| Crystal | Symmetry | System | experiment | Method | Remark | Result |
|---|---|---|---|---|---|---|
| ordered AgCl0.5Br0.5 | R-3m, #166 | (11-20) surface plane, film 8.1 angstroms in thickness | - | GLLB-SC | - | theoretical band gap 2.8 eV |
| cubic zinc telluride | - | (110) surface plane, film 6.4 angstroms in thickness | bulk ZnTe (zincblende, F-43m): band gap = 2.3 eV | HSE06 hybrid DFT | - | theoretical smallest direct gap 2.827 eV |
| O8S2V | R3, #146 | neutral Li interstitial defect (Li_i), 33-atom supercell | - | DFT (PBE) | - | largest shift of a host atom 0.253 Å |
| BiC3InN6 | R3c, #161 | Si-for-Bi substitution (SiBi), 1 in every 4 substituted | - | PBE+D3 | doubtful | net spin moment of the cell 0.124 μB; largest spin moment on one atom 0.048 μB |
| Al5Mo | P6322, #182 | (10-10) surface plane, film 8.5 angstroms in thickness | - | r2SCAN meta-GGA | - | density of states within about 0.2 eV of the Fermi level 0.465 states/eV per atom |
| Al2NbRu3 | P-3m1, #164 | (10-10) surface plane, film 15.0 angstroms in thickness | - | DFT (PBE) | - | surface energy 2.5 J/m² |
| β-magnesium silicide | - | (110) surface plane, film 6.7 angstroms in thickness | - | DFT (PBE) | doubtful: it includes the strain energy of another functional's geometry | surface energy 0.9 J/m² |
| Ca8SCl15 | Cm | far pair | - | PBE+D3(BJ) | doubtful: the reference from which the result counts may be unsound | interaction energy of the pair (negative for attraction) -0.456 eV |
| molybdenum monocarbide (MoC) | P63/mmc, #194 | Sb-for-Mo substitution (SbMo), 1 in every 18 substituted | - | optB86b-vdW | doubtful: it includes the strain energy of another functional's geometry | substitution energy 5.1 eV |
| monoclinic gallium(III) oxide | - | (100) surface plane, film 17.9 angstroms in thickness | - | PBE0@PBE | - | ionization potential 8.8 eV |
| YSc3InN5 | Imm2 | (010) surface, 4.6 Å film | - | DFT (PBEsol) | - | ionization potential 3.8 eV |
| ordered Sn0.5Ge0.5 | Imm2, #44 | (010) surface plane, 14.4 Å layer with hydrogen surface passivation | - | DFT-LDA | - | work function 4.1 eV |
| Ba2CuHgO4 | P4/mmm, #123 | - | - | PBEsol+U | - | density of states within about 0.4 eV of the Fermi level 0.108 states/eV per atom |
| Al4As2PSb | Pm | - | - | PBEsol0 | - | theoretical band gap 2.1 eV |
| ordered Hg0.5Mg0.5Se | P63mc, #186 | Br-for-Se substitution (BrSe) (next to 1 Hg and 3 Mg), 1 in every 16 substituted | - | PBEsol+D3 | doubtful: it includes the strain energy of another functional's geometry | substitution energy 0.4 eV |
| NaCl-type strontium telluride | - | - | - | DFT (PBEsol) | - | longitudinal speed of sound in a polycrystal 3.622 km/s; transverse speed of sound in a polycrystal 2.101 km/s; elastic Debye temperature 209.8 K |
| ordered Ga0.4Al0.6As0.8Sb0.2 | Cm, #8 | Si-for-Ga substitution (SiGa) (next to 1 As and 3 Sb), 1 in every 6 substituted | - | DFT (PBEsol) | - | lattice constant a 7.078 Å; lattice constant b 4.062 Å; lattice constant c 16.79 Å; mean distance from the doped site to its 4 nearest neighbours 2.514 Å; change in volume per atom -0.219 % |
| Co2Si2Zr | I4/mmm, #139 | - | - | PET-OMat-S (machine-learned potential) | - | volume 14 Å³ per atom |
| TaNbCN | Cm | (010) surface, 7.5 Å film | - | DFT (PBE) | - | density of states within about 0.2 eV of the Fermi level 0.690 states/eV per atom |
| GeSi5 | P2/m, #10 | neutral Si vacancy (VSi) (site 3 of 5), 24-atom supercell, Si-rich conditions | - | MACE-MPA-0 (machine-learned potential) | doubtful: the cell, or its vacuum, may be too small for this result | formation energy 2.9 eV |
| t-hafnia | - | (100) surface plane, film 9.0 angstroms in thickness | - | r2SCAN meta-GGA | doubtful: it includes the strain energy of another functional's geometry | surface energy 1.8 J/m² |
| tantala (Ta2O5) | Cmmm, #65 | - | Ta2O5 (phase not stated): density = 8.2 g/cm³ (given as specific gravity) | DFT-LDA | - | lattice constant a 3.822 Å; lattice constant b 12.95 Å; lattice constant c 3.848 Å; density 7.706 g/cm³; mean distance to the nearest neighbour 1.927 Å; shortest distance between two atoms 1.895 Å |
| lutetium mononitride (LuN) | Fm-3m, #225 | (110) surface plane, film 10.1 angstroms in thickness | - | DFT (PBE) | - | mean distance to the nearest neighbour 2.212 Å; distance between the film's outermost nuclei 8.143 Å; shortest distance between two atoms 2.185 Å |
| Sc2InAlN4 | C2/m | (010) surface, 4.8 Å film | - | DFT (PBE) | - | electron affinity 3.5 eV |